1. monoclinic CoIrNi<sub>2</sub>Ge<sub>4</sub> in Pm, no. 6: MACE-MPA-0 (machine-learned potential) polycrystalline shear modulus in the Voigt-Reuss-Hill approximation 59.13 GPa, VRH Young's modulus 155.4 GPa, Poisson's ratio (Hill) 0.314, isotropic aggregate V<sub>P</sub> 4.763 km/s, shear sound speed (polycrystalline) 2.479 km/s, θ<sub>D</sub> from elastic constants 340.9 K
2. VBr2 in P-3m1: PBE+D3(BJ) (remark: not the ground state) polycrystalline shear modulus in the Voigt-Reuss-Hill approximation 13.86 GPa, VRH Young's modulus 35.03 GPa, elastic tensor component C<sub>11</sub> 70.80 GPa, elastic tensor component C<sub>12</sub> 19.76 GPa, elastic tensor component C<sub>13</sub> 11.34 GPa, elastic tensor component C<sub>33</sub> 25.74 GPa
3. tetragonal KYTi<sub>2</sub>O<sub>6</sub> in P4/mmm, no. 123: MACE-MPA-0 (machine-learned potential) polycrystalline shear modulus in the Voigt-Reuss-Hill approximation 97.77 GPa, VRH Young's modulus 248.8 GPa, elastic tensor component C<sub>11</sub> 306.0 GPa, elastic tensor component C<sub>12</sub> 108.7 GPa, elastic tensor component C<sub>13</sub> 115.3 GPa, elastic tensor component C<sub>33</sub> 355.0 GPa
4. B3 AgBr: PET-OMAD-S (machine-learned potential) polycrystalline shear modulus in the Voigt-Reuss-Hill approximation 4.20 GPa, VRH Young's modulus 12.12 GPa, E − E<sub>rocksalt</sub> 11.52 meV/atom, Poisson's ratio (Hill) 0.443, isotropic aggregate V<sub>P</sub> 2.755 km/s, shear sound speed (polycrystalline) 0.883 km/s [experiment: AgBr (Fm-3m): Young's modulus = 25.3 GPa, longitudinal speed of sound = 3.06 km/s (low temperature, LA phonon velocity near zone centre); AgBr (rock salt, Fm-3m): Poisson's ratio = 0.398 (298 K, Hill average of single-crystal constants, ultrasonic pulse); AgBr (rocksalt, Fm-3m): shear modulus = 9 GPa]
5. monoclinic TiMoGe<sub>2</sub>Si<sub>2</sub> in C2, no. 5: PET-OMAD-S (machine-learned potential) polycrystalline shear modulus in the Voigt-Reuss-Hill approximation 104.8 GPa, VRH Young's modulus 256.1 GPa
6. Ba2PbHfO6 in P4/mmm: SevenNet-0+D3(BJ) (machine-learned potential) polycrystalline shear modulus in the Voigt-Reuss-Hill approximation 80.55 GPa, VRH Young's modulus 200.5 GPa, elastic tensor component C<sub>11</sub> 258.7 GPa, elastic tensor component C<sub>12</sub> 64.25 GPa, elastic tensor component C<sub>13</sub> 66.29 GPa, elastic tensor component C<sub>33</sub> 265.1 GPa
7. orthorhombic Ba<sub>2</sub>PbTi<sub>3</sub>O<sub>9</sub> in Cmm2, no. 35: MACE-MPA-0 (machine-learned potential) polycrystalline shear modulus in the Voigt-Reuss-Hill approximation 38.90 GPa, VRH Young's modulus 98.61 GPa, Poisson's ratio (Hill) 0.267, isotropic aggregate V<sub>P</sub> 4.419 km/s, shear sound speed (polycrystalline) 2.490 km/s, θ<sub>D</sub> from elastic constants 345.7 K
8. hexagonal Co<sub>2</sub>AgTi in P-6m2, no. 187: SevenNet-0 (machine-learned potential) polycrystalline shear modulus in the Voigt-Reuss-Hill approximation 35.77 GPa, VRH Young's modulus 98.83 GPa, elastic tensor component C<sub>11</sub> 179.8 GPa, elastic tensor component C<sub>12</sub> 132.2 GPa, elastic tensor component C<sub>13</sub> 98.93 GPa, elastic tensor component C<sub>33</sub> 231.8 GPa
9. tetragonal LuLaSn<sub>6</sub> in P4/mmm, no. 123: SevenNet-0 (machine-learned potential) polycrystalline shear modulus in the Voigt-Reuss-Hill approximation 6.57 GPa, VRH Young's modulus 18.97 GPa, elastic tensor component C<sub>11</sub> 58.17 GPa, elastic tensor component C<sub>12</sub> 56.56 GPa, elastic tensor component C<sub>13</sub> 51.57 GPa, elastic tensor component C<sub>33</sub> 65.23 GPa
10. monoclinic HfTi<sub>5</sub>C<sub>3</sub>N<sub>3</sub> in Pm, no. 6: PET-OMat-S (machine-learned potential) polycrystalline shear modulus in the Voigt-Reuss-Hill approximation 171.9 GPa, VRH Young's modulus 420.1 GPa
11. Ga4PBiSb2 in I-4: PET-OMat-S (machine-learned potential) polycrystalline shear modulus in the Voigt-Reuss-Hill approximation 29.14 GPa, VRH Young's modulus 72.30 GPa, elastic tensor component C<sub>11</sub> 74.01 GPa, elastic tensor component C<sub>12</sub> 33.60 GPa, elastic tensor component C<sub>13</sub> 32.61 GPa, elastic tensor component C<sub>33</sub> 72.68 GPa
12. wurtzite BeS: DFT-PBE polycrystalline shear modulus in the Voigt-Reuss-Hill approximation 65.23 GPa, VRH Young's modulus 158.5 GPa, elastic tensor component C<sub>11</sub> 186.1 GPa, elastic tensor component C<sub>12</sub> 52.99 GPa, elastic tensor component C<sub>13</sub> 35.47 GPa
13. rhombohedral graphite (C) in R-3m, no. 166, started as R-3m (form 1): optB88-vdW polycrystalline shear modulus in the Voigt-Reuss-Hill approximation 119.9 GPa, VRH Young's modulus 290.6 GPa, total-energy difference E − E_P63/mmc -0.27 meV/atom, Poisson's ratio (Hill) 0.211 [experiment: C (diamond, Fd-3m): shear modulus = 536 GPa (Voigt average of single-crystal constants), Young's modulus = 1180 GPa (polycrystal, CVD diamond), Poisson's ratio = 0.07 (CVD)]
14. orthorhombic ordered In<sub>0.5</sub>Ga<sub>0.5</sub>P<sub>0.75</sub>Sb<sub>0.25</sub> in Cmm2, no. 35: PET-OMAD-S (machine-learned potential) polycrystalline shear modulus in the Voigt-Reuss-Hill approximation 30.42 GPa, VRH Young's modulus 78.49 GPa, Poisson's ratio (Hill) 0.290, empirically predicted hardness H<sub>V</sub> 4.593 GPa, isotropic aggregate V<sub>P</sub> 4.577 km/s, shear sound speed (polycrystalline) 2.488 km/s
15. tetragonal Sr<sub>2</sub>ZrSnO<sub>6</sub> in P4mm, no. 99: rigid-ion Morse (force field) polycrystalline shear modulus in the Voigt-Reuss-Hill approximation 97.43 GPa, VRH Young's modulus 245.0 GPa, elastic tensor component C<sub>11</sub> 349.3 GPa, elastic tensor component C<sub>12</sub> 78.61 GPa, elastic tensor component C<sub>13</sub> 80.16 GPa, elastic tensor component C<sub>33</sub> 338.8 GPa
16. VFeSb in F-43m, on the lattice of NbFeSb: DFT-PBEsol polycrystalline shear modulus in the Voigt-Reuss-Hill approximation 49.49 GPa, VRH Young's modulus 130.5 GPa, elastic tensor component C<sub>11</sub> 225.7 GPa, elastic tensor component C<sub>12</sub> 66.74 GPa, elastic tensor component C<sub>44</sub> 35.69 GPa